First-principles data

[HSE06] BeH2 (beryllium hydride) (space group I-42d): computed largest energy gap near the Fermi level = 5.864 eV, computed ε(lowest unoccupied) − ε(highest occupied) = 5.864 eV
[evGW0@r2SCAN] ZnSO4 (space group Pnma), As substituting for O (site 2 of 3), 6.25% As (remark: doubtful): computed largest energy gap near the Fermi level = 3.301 eV
[PBEsol] SiO2 (silicon dioxide) (space group R-3): computed largest energy gap near the Fermi level = 5.696 eV, computed ε(lowest unoccupied) − ε(highest occupied) = 5.696 eV [experiment: SiO2 (phase not stated): band gap = 9.0 eV (300 K)]
[HSE06] Pb7S5Se2 (space group R-3m): computed largest energy gap near the Fermi level = 0.811 eV, computed ε(lowest unoccupied) − ε(highest occupied) = 0.811 eV